Simulation summary

We ran RPBE//rev-vdW-DF2 on CHCCCH₂CHC adsorbed on the Ir(111) surface (remark: the same calculation in rev-vdW-DF2 missed its lab check) and found that its reaction energy of formation from gaseous CH₄ and gaseous H₂ is 7.79 eV. We ran rev-vdW-DF2 on CF₂ adsorbed on the Rh(111) surface (remark: this method missed its lab check) and found that its ΔE_form with HF, CH₄ and H₂ gases as the energy reference is 1.88 eV. We ran optB88-vdW//rev-vdW-DF2 on CH₂NH₂ adsorbed on the Al-terminated Al₃Ta(110) surface (remark: the same calculation in rev-vdW-DF2 missed its lab check) and found that its ΔE_form with CH₄, NH₃ and H₂ gases as the energy reference is 0.25 eV. When H adatom on Ru(0001) precovered with 11.8 Si atoms per nm² (1.02 nm² cell) is calculated with RPBE//rev-vdW-DF2 (remark: the same calculation in rev-vdW-DF2 missed its lab check on clean surfaces; the surface itself rearranges; the layer rearranges into a lower form than its reference), the formation energy relative to H₂(g) is -0.64 eV and the weakening of adsorption relative to the clean surface (positive if weaker) is -0.17 eV. When RuH(PF₃) on CsCl-structured RuSi(110), mixed Ru/Si termination is calculated with r2SCAN+rVV10//rev-vdW-DF2 (remark: the same calculation in rev-vdW-DF2 missed its lab check), the ΔE_form (ref. Ru(s), HF(g), PH₃(g), H₂(g)) is -2.38 eV. We ran r2SCAN+rVV10//rev-vdW-DF2 on AlCl2 adsorbed on Mo(110) (remark: the same calculation in rev-vdW-DF2 missed its lab check; some starts fell apart, so it may be short-lived) and found that its E_form (ref. Al(s), HCl(g), H₂(g)) is -3.98 eV. When nitrogen incorporated in place of oxygen in an amorphous InGaZnO₄ network quenched at 3 kelvin per picosecond (mean over sites, Fermi level at the conduction band minimum, against ½N2 and ½O2) is calculated with r²SCAN (remark: a learned potential made the glass; not checked against measurements, and a related check on crystals missed), the E^f (q = +1) is 5.46 eV and the E^f (q = -1) is 3.96 eV. When an N vacancy near the interface of Si4O5N2 on Si(001) (3.7 Å into the amorphous Si4O5N2 from interface 2, at a site bonded to 3 Si, Fermi level at the VBM of Si, against N2 molecules) is calculated with HISS (remark: one site in one model; the defect moves or rebonds away from this site; not checked against measurements), the defect formation energy E_f for q = +1 is 3.36 eV.